{"compound": "ordered Hf₀.₅Zr₀.₅Se₂", "space_group": "Pc", "system": "under biaxial strain of -2% in the (010) plane", "method": "GGA-PBE", "energy relative to the unstrained cell [meV/atom]": 7.959, "mean in-plane stress, positive in tension [GPa]": -2.663}
{"compound": "ordered Ge₀.₂₅Si₀.₇₅", "space_group": "R3m", "system": "under biaxial strain of -3% in the (0001) plane", "method": "GFN1-xTB (tight binding)", "energy relative to the unstrained cell [meV/atom]": 23.38, "mean in-plane stress, positive in tension [GPa]": -5.751}
{"compound": "Ti₂CO₂", "space_group": "I-4m2", "system": "+1% axial strain in the [100] direction", "method": "GGA-PBEsol", "energy relative to the unstrained cell [meV/atom]": 0.695, "uniaxial stress, positive in tension [GPa]": 1.693}
{"compound": "La2Co3", "space_group": "Cmce", "system": "+2% biaxial strain in the (001) plane, other dimensions held", "method": "MACE-MPA-0 (machine-learned potential)", "energy relative to the unstrained cell [meV/atom]": 6.981, "mean in-plane stress, positive in tension [GPa]": 2.747}
{"compound": "Ta₂O₅", "space_group": "Pmmn", "system": "under biaxial strain of -1.5% in the (100) plane", "method": "CHGNet 0.3.0+D3(BJ) (machine-learned potential)", "energy relative to the unstrained cell [meV/atom]": 6.833, "mean in-plane stress, positive in tension [GPa]": -4.942}
{"compound": "InGaAlN₃", "space_group": "Cmc2₁", "system": "under biaxial strain of +1% in the (010) plane", "method": "GGA-PBEsol", "energy relative to the unstrained cell [meV/atom]": 2.327, "mean in-plane stress, positive in tension [GPa]": 3.136}
{"compound": "In4N3As", "space_group": "Amm2", "system": "-2% biaxial strain in the (010) plane", "method": "PET-OMAD-S (machine-learned potential)", "energy relative to the unstrained cell [meV/atom]": 6.925, "mean in-plane stress, positive in tension [GPa]": -2.933}
{"compound": "CuAu-ordered GaP₀.₅As₀.₅", "system": "under biaxial strain of -1.6% in the (001) plane", "method": "MACE-MPA-0 (machine-learned potential)", "energy relative to the unstrained cell [meV/atom]": 4.242, "mean in-plane stress, positive in tension [GPa]": -1.909}
{"compound": "Ruddlesden-Popper Sr₃Fe₂O₆", "system": "under biaxial strain of -2.4% in the (110) plane", "method": "rigid-ion Morse (force field)", "energy relative to the unstrained cell [meV/atom]": 13.08, "mean in-plane stress, positive in tension [GPa]": -6.532}
{"compound": "W2MoSi6", "space_group": "C222", "system": "+1.5% uniaxial strain along [100]", "method": "MACE-MPA-0 (machine-learned potential)", "energy relative to the unstrained cell [meV/atom]": 4.113, "uniaxial stress, positive in tension [GPa]": 6.413}
{"compound": "Ti8CN3", "space_group": "P2/m", "system": "+1.5% uniaxial strain along [010]", "method": "GFN1-xTB (tight binding)", "remark": "doubtful: it relaxed to a cell whose proportions differ from the given one's by over 8%", "energy relative to the unstrained cell [meV/atom]": 1.964, "uniaxial stress, positive in tension [GPa]": 3.253}
{"compound": "BaSrNb₂O₆", "space_group": "P4/mmm", "system": "under biaxial strain of +3% in the (100) plane", "method": "GGA-PBE", "remark": "doubtful", "energy relative to the unstrained cell [meV/atom]": 26.41}
{"compound": "ScInGaAlO₆", "space_group": "R3", "system": "under biaxial strain of -3% in the (0001) plane", "method": "GGA-PBEsol", "remark": "doubtful", "energy relative to the unstrained cell [meV/atom]": 25.72}
{"compound": "MgCdZnO₃", "space_group": "Cm", "system": "under biaxial strain of +0.5% in the (001) plane", "method": "r²SCAN", "energy relative to the unstrained cell [meV/atom]": 0.268, "mean in-plane stress, positive in tension [GPa]": 0.731}
{"compound": "YMnCo", "space_group": "Imma", "system": "under biaxial strain of +1% in the (001) plane", "method": "MACE-MPA-0 (machine-learned potential)", "energy relative to the unstrained cell [meV/atom]": 0.825, "mean in-plane stress, positive in tension [GPa]": 0.791}
{"compound": "Mo4S3Se5", "space_group": "Pm", "system": "-0.5% uniaxial strain along [100]", "method": "PET-OMAD-S+D3(BJ) (machine-learned potential)", "energy relative to the unstrained cell [meV/atom]": 0.260, "uniaxial stress, positive in tension [GPa]": -0.939}
{"compound": "In₂Ga₂SSe₃", "system": "2D sheet, biaxially strained in plane by -0.75%", "method": "PET-OMat-S (machine-learned potential)", "energy relative to the unstrained cell [meV/atom]": 0.871, "mean in-plane stress, positive in tension [N/m]": -0.576}
{"compound": "AuBe5-type ZrNi5", "space_group": "F-43m", "system": "-2.4% biaxial strain in the (111) plane", "method": "EAM (force field)", "energy relative to the unstrained cell [meV/atom]": 12.39, "mean in-plane stress, positive in tension [GPa]": -7.140}
{"compound": "TaNb₂P₃", "space_group": "Fdd2", "system": "under biaxial strain of -0.75% in the (001) plane", "method": "PET-OMAD-S (machine-learned potential)", "energy relative to the unstrained cell [meV/atom]": 1.877, "mean in-plane stress, positive in tension [GPa]": -2.563}
{"compound": "ScCl₃", "space_group": "R-3", "system": "under biaxial strain of +4.5% in the (0001) plane", "method": "PET-OMat-S+D3(BJ) (machine-learned potential)", "energy relative to the unstrained cell [meV/atom]": 17.96, "mean in-plane stress, positive in tension [GPa]": 2.325}
{"compound": "Hg₂Zn₆S₇Se", "space_group": "P3m1", "system": "under biaxial strain of -1% in the (11-20) plane", "method": "SevenNet-0 (machine-learned potential)", "energy relative to the unstrained cell [meV/atom]": 1.375, "mean in-plane stress, positive in tension [GPa]": -0.990}
{"compound": "romarchite (SnO)", "system": "under biaxial strain of -1% in the (001) plane", "method": "rVV10", "energy relative to the unstrained cell [meV/atom]": 1.840, "mean in-plane stress, positive in tension [GPa]": -1.593}
{"compound": "14H-SiC", "system": "under biaxial strain of -0.75% in the (10-10) plane", "method": "GFN1-xTB (tight binding)", "energy relative to the unstrained cell [meV/atom]": 1.830, "mean in-plane stress, positive in tension [GPa]": -3.480}
{"compound": "zinc-blende GaN", "space_group": "F-43m", "system": "under biaxial strain of +2.4% in the (001) plane", "method": "GGA-PBE", "energy relative to the unstrained cell [meV/atom]": 9.945, "mean in-plane stress, positive in tension [GPa]": 5.423}
{"compound": "AlInGa₆P₂As₆", "space_group": "Cm", "system": "shear strain of +0.75% between the [100] and [010] directions", "method": "GFN1-xTB (tight binding)", "energy relative to the unstrained cell [meV/atom]": 0.105, "shear stress [GPa]": 0.208}
{"compound": "Zr₃SiO₈", "space_group": "P-43m", "system": "+3.6% axial strain in the [110] direction", "method": "rigid-ion Morse (force field)", "energy relative to the unstrained cell [meV/atom]": 5.555, "uniaxial stress, positive in tension [GPa]": 4.886}
{"compound": "Ga5AlPAs5", "space_group": "P3m1", "system": "+1.5% uniaxial strain along [1-100], other dimensions held", "method": "GFN1-xTB (tight binding)", "energy relative to the unstrained cell [meV/atom]": 1.571, "uniaxial stress, positive in tension [GPa]": 1.459}
{"compound": "TiSiO₄", "space_group": "P2", "system": "+1.5% axial strain in the [010] direction", "method": "GGA-PBEsol", "energy relative to the unstrained cell [meV/atom]": 0.343, "uniaxial stress, positive in tension [GPa]": 0.624}
{"compound": "Mo2S3Se", "space_group": "P3m1", "system": "+1.5% uniaxial strain along [1-100]", "method": "PBE+D3(BJ)", "energy relative to the unstrained cell [meV/atom]": 2.509, "uniaxial stress, positive in tension [GPa]": 2.969}
{"compound": "MnBi", "space_group": "P6₃/mmc", "system": "under biaxial strain of +1.2% in the (0001) plane", "method": "AM05", "remark": "doubtful", "energy relative to the unstrained cell [meV/atom]": 2.453}
{"compound": "Al2PBi", "space_group": "R-3m", "system": "+2.4% biaxial strain in the (0001) plane", "method": "GGA-PBE", "remark": "doubtful: it includes the strain energy of another functional's geometry", "energy relative to the unstrained cell [meV/atom]": 2.194}
{"compound": "Sn₂GeSe₆", "space_group": "P-31m", "system": "under biaxial strain of +1.2% in the (0001) plane", "method": "LDA", "energy relative to the unstrained cell [meV/atom]": 2.441, "mean in-plane stress, positive in tension [GPa]": 1.289}